Calculated properties

| Formula | Space group | System | Method | Remark | Result |
|---|---|---|---|---|---|
| hexagonal Al3Ir | P63/mmc | freestanding [2-1-10]-oriented nanowire, 0.6 nm in diameter,, 8-atom Al6Ir2 repeat unit | RPBE on rescaled r²SCAN geometries | this method missed its lab check on elements' work functions | electron work function 4.15 eV |
| initially unpassivated rhodium (100) surface with chlorine adsorbed to an areal density of 3.5 atoms/nm² | - | in-plane supercell area: 1.15 nm2 | r²SCAN+rVV10 | its electronic state is in doubt; this method missed its lab check on level shifts | E_vac − EF 4.98 eV; ΔΦ relative to the unmodified surface -0.22 eV |